Simulation summary

GGA-PBEsol gives GaSiGe2C3N (space group Pm) an incompressibility of 194 GPa.